First-principles data

We ran r²SCAN on Y₂SeO₆ [I-42m] and found that its atomic volume is 13 A^3/atom.

When ZrSiGe2 [Pmm2] is calculated with r²SCAN, the atomic volume is 26 A^3/atom.

We ran GGA-PBEsol on Cd₅Hg₃Se₆Te₂ [R3m] and found that its atomic volume is 30 A^3/atom.

When Cu2HgAl2S5 [P1] (Cm order with 37% unlike pairs) is calculated with MACE-MPA-0 (machine-learned potential) (remark: doubtful: it relaxed to a cell whose proportions differ from the given one's by over 8%), the atomic volume is 21 A^3/atom.